Calculated properties

- ZrTe4 (P4/mcc, no. 124): Boltzmann equation in r2SCAN+rVV10 (remark: without scattering by electrons; metallic, and in good metals electrons carry most of the heat; the lattice part leaves out scattering by electrons, so may be too high) electronic thermal conductivity at 300 K from the Wiedemann–Franz law (r2SCAN) 8.10 W/mK, highest-to-lowest directional ratio of lattice thermal conductivity κ_l at 300 K obtained by solving the BTE with r2SCAN force constants 1.64, lowest principal lattice thermal conductivity at 300 K from the phonon Boltzmann equation with r2SCAN force constants 3.83 W/mK, direction-averaged lattice contribution to the thermal conductivity at 300 K from Boltzmann transport theory at the r2SCAN level 4.64 W/mK
- Sc2SiS (Cmcm, no. 63): HSE06 (remark: without scattering by electrons; metallic, and in good metals electrons carry most of the heat; the lattice part leaves out scattering by electrons, so may be too high) electronic thermal conductivity at 300 K from the Wiedemann–Franz law (r2SCAN) 19.00 W/mK, lattice thermal conductivity along the a axis at 300 K from the Boltzmann transport equation with HSE06 19.55 W/mK, bb component of the lattice thermal conductivity tensor at 300 K (BTE with HSE06 force constants) 8.94 W/mK, HSE06 κ_ph(300 K) along the crystallographic c axis from the Peierls–Boltzmann equation 21.34 W/mK, directionally averaged lattice thermal conductivity κ_L of the isotopically pure crystal at 300 K from the HSE06 phonon BTE 16.82 W/mK, lattice thermal conductivity along the most conductive direction at 300 K from the Boltzmann transport equation with HSE06 21.34 W/mK
- Sn5Te6 (R-3m, no. 166): HSE06+D3 (remark: without scattering by electrons; metallic, and in good metals electrons carry most of the heat; the lattice part leaves out scattering by electrons, so may be too high) electronic thermal conductivity at 300 K from the Wiedemann–Franz law (r2SCAN) 6.70 W/mK, directionally averaged lattice thermal conductivity κ_L of the isotopically pure crystal at 300 K from the HSE06 phonon BTE 2.68 W/mK
- Sc2GeSe (R-3m): Boltzmann equation in the hybrid HSE06 (remark: without scattering by electrons; metallic, and in good metals electrons carry most of the heat; the lattice part leaves out scattering by electrons, so may be too high) electronic thermal conductivity at 300 K from the Wiedemann–Franz law (r2SCAN) 29.00 W/mK, HSE06 Boltzmann-transport lattice thermal conductivity anisotropy (highest/lowest direction) at 300 K 1.06, κ_L along the lowest-κ direction at 300 K (HSE06, BTE) 12.11 W/mK, direction-averaged lattice thermal conductivity κ_lat at 300 K from the HSE06 phonon BTE 12.61 W/mK, average lattice thermal conductivity at 300 K for a grain size of 20 nm (HSE06) 5.78 W/mK
- Ti4GaAlN2 (P-6m2, no. 187): Boltzmann equation in r2SCAN (remark: without scattering by electrons; metallic, and in good metals electrons carry most of the heat; the lattice part leaves out scattering by electrons, so may be too high) electronic thermal conductivity at 300 K from the Wiedemann–Franz law (r2SCAN) 32.00 W/mK, highest-to-lowest directional ratio of lattice thermal conductivity κ_l at 300 K obtained by solving the BTE with r2SCAN force constants 2.47, lowest principal lattice thermal conductivity at 300 K from the phonon Boltzmann equation with r2SCAN force constants 10.02 W/mK, avg. lattice thermal conductivity (LTC) at 300 K with the r2SCAN meta-GGA 19.82 W/mK
- Mg2InN (P6_3/mmc, no. 194): HSE06 (remark: without scattering by electrons; metallic, and in good metals electrons carry most of the heat; the lattice part leaves out scattering by electrons, so may be too high) electronic thermal conductivity at 300 K from the Wiedemann–Franz law (r2SCAN) 18.00 W/mK, lattice thermal conductivity along the a axis at 300 K from the Boltzmann transport equation with HSE06 9.59 W/mK, bb component of the lattice thermal conductivity tensor at 300 K (BTE with HSE06 force constants) 9.59 W/mK, HSE06 κ_ph(300 K) along the crystallographic c axis from the Peierls–Boltzmann equation 1.97 W/mK, directionally averaged lattice thermal conductivity κ_L of the isotopically pure crystal at 300 K from the HSE06 phonon BTE 7.42 W/mK, lattice thermal conductivity along the most conductive direction at 300 K from the Boltzmann transport equation with HSE06 9.59 W/mK
- Y2GaP (Cmcm, no. 63): Boltzmann equation in the hybrid HSE06 (remark: without scattering by electrons; metallic, and in good metals electrons carry most of the heat; the lattice part leaves out scattering by electrons, so may be too high) electronic thermal conductivity at 300 K from the Wiedemann–Franz law (r2SCAN) 19.00 W/mK, HSE06 Boltzmann-transport lattice thermal conductivity anisotropy (highest/lowest direction) at 300 K 3.03, κ_L along the lowest-κ direction at 300 K (HSE06, BTE) 4.18 W/mK, direction-averaged lattice thermal conductivity κ_lat at 300 K from the HSE06 phonon BTE 9.10 W/mK